DFT results

| crystal | space group | system | theory | remark | effective mass of electrons [mₑ] |
|---|---|---|---|---|---|
| Pb₄Sn₂Ta₂O₁₃ | Imm2, no. 44 | - | DFT-PBE | - | 0.35 |
| GeSiN₂O | Cc, no. 9 | +2% uniaxial strain along [010], other dimensions held | BLYP | - | 0.49 |
| ScPb2SbO6 | P4/mmm | - | r2SCAN+rVV10 | - | 0.30 |
| Ta2O5 | Cmmm | +1.6% biaxial strain in the (001) plane, other dimensions held | DFT-PBEsol | doubtful | 0.38 |